DFT results

I-elimination step SiI3OCH(CH2N(CH3)2)(CH3)(ad) → SiI2OCH(CH2N(CH3)2)(CH3)(ad) + I(ad) on the Ni/Si termination of NiSi(111); r2SCAN+rVV10//rev-vdW-DF2 (remark: not checked against measurements); reaction energy relative to isolated adsorbed species, without coadsorbate interactions -1.70 eV
reaction Al(CH3CH(CH2)CH3)I* → AlI* + CH3CH(CH2)CH3* on Al-terminated θ-CuAl2(001); optB88-vdW//rev-vdW-DF2 (remark: this method puts whole depositions too far uphill); reaction energy relative to isolated adsorbed species, without coadsorbate interactions 0.31 eV
clean ruthenium (0001) surface, reaction [C7H5O]* + Ru(tmm)(CO)3 → [C7H5O]Ru(tmm)(CO)2* + CO (Ru(tmm)(CO)3 = tricarbonyl(trimethylenemethane)ruthenium) at a full inhibitor layer of benzaldehyde (bound by benzaldehyde → C7H5O* + ½ H2; 2.5 per nm²), in-plane cell area 1.57 nm²; r2SCAN+rVV10 (remark: not checked against measurements); ΔE, separated reactants → adsorbed products 0.52 eV; ΔE, separated reactants → separated products 0.72 eV
a-Al2O3 with a surface OH coverage of 7.2 per nm², reaction O-H* + Hf(NO3)4 → O-Hf(NO3)3* + HNO3, in-plane cell area 1.11 nm²; ωB97M-V//r2SCAN+rVV10 (remark: not checked against measurements; one patch of a glass that a learned potential made; other bonds change too; the slab has a lower form); ΔE, separated reactants → adsorbed products -1.37 eV; ΔE, separated reactants → separated products -0.69 eV; ΔE_des (gaseous product) 0.69 eV
clean 2×1-reconstructed Si(001) surface containing rebonded SB steps, reaction AsH2C(CH3)3(g) → AsHC(CH3)3* + H* (dissociative adsorption) at two neighbouring rebonded atoms at a step's foot (bare Si and bare Si), in-plane supercell area 4.73 nm²; rev-vdW-DF2//r2SCAN+rVV10 (remark: not checked against measurements; a structure isn't fully relaxed; its electronic state is in doubt; the steps were kept buckled, though a level form with spins is lower in some methods); energy of the product relative to the separated reactants -2.48 eV
clean molybdenum (110) surface, reaction [C2H5O]* + MoO2Cl2 → Cl* + [C2H5O]MoO2Cl* at a full inhibitor layer of ethanol (bound by EtOH → C2H5O* + ½ H2; 5.9 per nm²), in-plane cell area 1.54 nm²; rev-vdW-DF2//r2SCAN+rVV10 (remark: not checked against measurements; other bonds change too; the separated products may be too high); ΔE, separated reactants → separated products -0.55 eV
the reaction CH3CH2CH3* → CH3CH2CH2* + H* on Si-terminated PtSi(011) (axes b < a < c); RPBE//rev-vdW-DF2 (remark: not checked against measurements); reaction energy relative to isolated adsorbed species, without coadsorbate interactions -0.96 eV
SiCl4(ads) → SiCl3(ads) + Cl(ads) on the Co(0001) surface; optB88-vdW//rev-vdW-DF2 (remark: not checked against measurements); reaction energy relative to isolated adsorbed species, without coadsorbate interactions -1.60 eV
surface reaction TiBr_ad → Ti_ad + Br_ad on the Al termination of γ-TiAl(110); rev-vdW-DF2 (remark: this method puts whole depositions too far uphill); reaction energy relative to isolated adsorbed species, without coadsorbate interactions 0.86 eV
SiOCN (amorphous, 11 at% H, model formula Si40O40N18C10H14), reaction Si-O + NH3 → Si-NH2 + H-O of one molecule with one Si-O bond, average of 3 typical bonds; PBE0-D3(BJ) on r2SCAN+rVV10 geometries (remark: the same calculation in r2SCAN+rVV10 missed its lab check on reaction energies; the glass is a bond-switching model; at some sites the attacked bond doesn't fully break); Δ_rE relative to the infinitely separated molecule and glass, negative if exoergic 1.57 eV
the reaction Ta(CH3O)2(NH)* + H* → Ta(CH3O)(NH)* + CH3OH* on N-terminated ε-TaN(10-11); optB88-vdW//rev-vdW-DF2 (remark: this method puts whole depositions too far uphill); reaction energy relative to isolated adsorbed species, without coadsorbate interactions 2.02 eV
methylated amorphous SiO2 with 2.8 Si-CH3/nm² and 1.4 OH/nm² (model of SiOCH), reaction O-H* + TiBr4 → O-TiBr3* + HBr, in-plane cell area 1.45 nm²; r2SCAN+rVV10 (remark: not checked against measurements; one patch of a glass that a learned potential made; the slab may have a lower form); ΔE, separated reactants → adsorbed products -0.50 eV; ΔE, separated reactants → separated products -0.19 eV; reaction energy from the separated reactants to the separated products, with the surface annealed -0.29 eV; ΔE_des (gaseous product) 0.31 eV
CH3C(N)CH2O(ads) → CH3C(CH2)N(ads) + O(ads) on the Cu(111) surface; optB88-vdW//rev-vdW-DF2 (remark: not checked against measurements); reaction energy relative to isolated adsorbed species, without coadsorbate interactions 0.53 eV
Mo(C6H6)(NH2)_ads → Mo(C6H6)_ads + NH2_ads on Mo2N(001) (β phase, Mo/N surface termination); optB88-vdW//rev-vdW-DF2 (remark: this method puts whole depositions too far uphill); reaction energy relative to isolated adsorbed species, without coadsorbate interactions 0.28 eV
MgO(111) hydroxylated to 13.1 bridging OH per nm², reaction O-H* + SiMe3(NMe2) → O-SiMe3* + HNMe2 (first ligand exchange), in-plane supercell area 0.91 nm²; r2SCAN+rVV10 (remark: not checked against measurements; other bonds change too); energy of reaction between isolated reactants and isolated products -0.84 eV; ΔE_rxn from the separated reactants to the adsorbed products, prior to desorption -1.36 eV; desorption energy of the volatile product 0.53 eV
AlN(0001) with 3/4 ML NH2 and 1/4 ML NH3 on the top-layer Al atoms, reaction N-H* + Hf(OtBu)4 → N-Hf(OtBu)3* + tBuOH (Hf(OtBu)4 = tetrakis(tert-butoxo)hafnium), in-plane cell area 1.00 nm²; ωB97M-V//r2SCAN+rVV10 (remark: not checked against measurements; the polar slab has an unscreened field); ΔE, separated reactants → adsorbed products -0.28 eV; ΔE, separated reactants → separated products 0.17 eV; reaction energy from the separated reactants to the separated products, with the surface annealed -1.53 eV; ΔE_des (gaseous product) 0.45 eV
amorphous Si3N4 with 4.3×10¹⁴ cm⁻² NH2 and 4.3×10¹⁴ cm⁻² NH, reaction N-H* + PCl3 → N-PCl2* + HCl, in-plane cell area 1.16 nm²; HSE06-D3(BJ)//r2SCAN+rVV10 (remark: not checked against measurements; its edge-sharing tetrahedra may be unusually reactive; one patch of a glass that a learned potential made; the slab has a lower form); ΔE, separated reactants → separated products -0.87 eV
otherwise H-terminated GaN(0001)-(2×2) with N adatoms, reaction Cl* + H* → HCl(g) (recombinative desorption) at an adatom and the nearest rest atom (N-H and Ga-Cl), in-plane supercell area 1.05 nm²; rev-vdW-DF2//r2SCAN+rVV10 (remark: not checked against measurements); reaction energy to the separated products 4.23 eV
clean (110) facet of rutile-structured TiO2, etch step HCl(g) → Cl (on 1 Ti) + H (on 1 O) (HCl splitting its H-Cl bond, starting over Ti and O), 1.15 nm² slab cell; RPBE//r2SCAN+rVV10 (remark: not checked against measurements; sensitive to the slab's thickness); E(product) − E(separated reactants) -0.72 eV
CH3CHCH3* → CH3CCH3* + H* on the Si/Ti-terminated C54-TiSi2(131) surface (lattice parameters a < b < c); RPBE//rev-vdW-DF2 (remark: not checked against measurements); reaction energy relative to isolated adsorbed species, without coadsorbate interactions 0.52 eV
(111) face of TiN with a complete NH adlayer in the bulk-continuation nitrogen sites, reaction N-H* + SiMe3(NMe2) → N-SiMe3* + HNMe2 (SiMe3(NMe2) = (dimethylamino)trimethylsilane), in-plane cell area 0.93 nm²; RPBE//r2SCAN+rVV10 (remark: not checked against measurements); ΔE, separated reactants → adsorbed products 0.73 eV; ΔE, separated reactants → separated products 0.48 eV; ΔE_des (gaseous product) -0.26 eV
the reaction H2O* + O* → 2 OH* on W(110); r2SCAN+rVV10//rev-vdW-DF2 (remark: not checked against measurements); reaction energy relative to isolated adsorbed species, without coadsorbate interactions -0.12 eV
elementary step Al(CH3)3* + TaF5* → Al(CH3)3F* + TaF4* on Al-terminated Al3Ta(110); RPBE//rev-vdW-DF2 (remark: this method puts whole depositions too far uphill); reaction energy relative to isolated adsorbed species, without coadsorbate interactions -0.45 eV
organosilicate glass (SiCOH) with one methyl group to each Si (modelled as Si22C22O33H66), reaction Si-O + HBr → Si-Br + H-O of one molecule with one Si-O bond, at one 1.63 Å bond picked as typical, with the attacked Si bonded to 3 O and 1 C, and the leaving O to 2 Si at an angle of 133° to the bond; r2SCAN+rVV10 (remark: this method missed its lab check on reaction energies; the glass is a bond-switching model); Δ_rE relative to the infinitely separated molecule and glass, negative if exoergic 0.46 eV
MoO(OH)Cl2_ads + H_ads → MoOCl2_ads + H2O_ads on the Si termination of hexagonal MoSi2(10-11); RPBE//rev-vdW-DF2 (remark: this method puts whole depositions too far uphill); reaction energy relative to isolated adsorbed species, without coadsorbate interactions 0.14 eV
otherwise clean Ge(001)-(2×1) surface, reaction SiH2Cl* → SiHCl* + H* (decomposition of an adsorbed fragment; the group's H moves to a surface Ge atom that is bonded to its site, and its Si atom bonds to a surface Ge atom that is bonded to its site) at neighbouring atoms of two dimers in one row (Ge-SiH2Cl and Ge-Cl), in-plane supercell area 2.56 nm²; RPBE//r2SCAN+rVV10 (remark: not checked against measurements); ΔE_r to the product at the lowest-energy site found -0.05 eV
amorphous Ta2O5 with 4.7 OH per nm², reaction C4H10O3P* + H2O → BuPO3H2 + OH* at a full inhibitor layer of butylphosphonic acid (bound by BuPO3H2 + OH* → PC4H10O3* + H2O; 4.7 per nm²), 1.27 nm² cell; rev-vdW-DF2//r2SCAN+rVV10 (remark: r2SCAN+rVV10 missed its lab check on layers' densities and losses; one patch of a glass that a learned potential made; the reference surface relaxed to a lower form; the slab has a lower form); ΔE, separated reactants → adsorbed products -0.28 eV; ΔE, separated reactants → separated products 1.19 eV; ΔE_des (gaseous product) 1.46 eV
adsorbate-free Ir(111), reaction W(CO)5* → W(CO)4* + CO* (further dissociation; following W(CO)6 → W(CO)5* + CO*; the grafted W is bonded to three Ir of the surface), in-plane supercell area 1.02 nm²; rev-vdW-DF2//r2SCAN+rVV10 (remark: not checked against measurements); reaction energy (negative = exothermic) -0.38 eV; ΔE_r to the product at the lowest-energy site found -0.61 eV
dissociation of adsorbed CH2NH into CHNH* and H* on Si-terminated NiSi2(111); r2SCAN+rVV10//rev-vdW-DF2 (remark: not checked against measurements); reaction energy relative to isolated adsorbed species, without coadsorbate interactions 0.36 eV
the reaction (Cp)* + O* → cyclo[CCHCHCHCH]* + OH* on Rh(211); rev-vdW-DF2 (remark: not checked against measurements); reaction energy relative to isolated adsorbed species, without coadsorbate interactions 0.01 eV
Nb–F bond scission of NbF* to Nb* + F* over the Si termination of NbSi2(10-12); rev-vdW-DF2 (remark: this method puts whole depositions too far uphill; the surface itself rearranges); reaction energy relative to isolated adsorbed species, without coadsorbate interactions 0.86 eV
OH-terminated amorphous InGaZnO4 (6.9 OH/nm²), reaction O-GaMe2* + H2O → O-GaMe(OH)* + CH4 (co-reactant's ligand exchange; following O-H* + GaMe3 → O-GaMe2* + CH4; the grafted Ga is bonded to two O of the surface), in-plane supercell area 1.16 nm²; ωB97M-V//r2SCAN+rVV10 (remark: not checked against measurements; one patch of a glass that a learned potential made; other bonds change too); energy of reaction between isolated reactants and isolated products -0.78 eV; ΔE_rxn from the separated reactants to the adsorbed products, prior to desorption -0.99 eV; desorption energy of the volatile product 0.22 eV